Calculated properties

Compound, Symmetry, Case, Theory, Remark, Result
Pd4Mo4WV7, "I4mm, tetragonal", -, PET-MAD-S 1.6 (machine-learned potential), -, Hill-averaged shear modulus GH 73.59 GPa; Hill-averaged Young's modulus 194.1 GPa; largest normal-mode wavenumber at the simulation cell's Brillouin-zone center 274.2 1/cm; alloy formation enthalpy from the P4/nmm parent compounds V2MoPd and W2MoPd -24.82 meV atom⁻¹; νH 0.318; polycrystalline P-wave velocity 5.350 km s⁻¹
Ag3Au4 (001) surface, "Immm, orthorhombic", slab thickness = 10.0 Å, HSE, doubtful: it includes the strain energy of another functional's geometry, γ_surf 1.02 J m-2
AlFe2 (110) surface, "I41/amd, tetragonal", slab thickness = 3.8 Å, r²SCAN+rVV10, doubtful, spin polarization ratio near the Fermi energy -23.98 %
RhMn2NiSe8, C2/m, -, HSE, not the ground state, D(E) averaged from about 0.4 eV below to about 0.4 eV above EF 0.248 states/eV per atom; spin polarization ratio near the Fermi energy 46.81 %; maximum local spin moment 3.685 Bohr magnetons
sulvanite-type copper vanadium telluride, -, "W_V, substitution level 1/4", r²SCAN+D3(BJ), -, total spin moment ms of the cell 1 Bohr magnetons; maximum local spin moment 0.623 Bohr magnetons
AlGa4InSc2As8, "Pm, monoclinic", -, HSE, -, cell volume per atom 25.1 A^3/atom
Ti6NO2, "P-31m, trigonal", -, MACE-MPA-0 (machine-learned potential), -, cell volume per atom 12.2 A^3/atom
Co5Fe (010) surface, "Cmmm, orthorhombic", slab thickness = 15.8 Å, SevenNet-0 (machine-learned potential), -, γ_surf 2.10 J m-2